At the BLYP level, CuPt-ordered GaAs0.5Sb0.5 shows a D(E) averaged from about 0.4 eV below to about 0.4 eV above E_F of 0.046 states/eV per atom.
According to PBEsol, the F_{O} defect (6-fold site) in RuZrSr2O6 (space group No. 87) (doped with 8.33% fluorine) has a D(E) averaged from about 0.4 eV below to about 0.4 eV above E_F of 0.325 states/eV per atom, a spin polarization around the Fermi energy of -71.20 %, a total spin magnetic moment of the cell of 3 Bohr magnetons and a maximum local spin moment of 0.892 Bohr magnetons.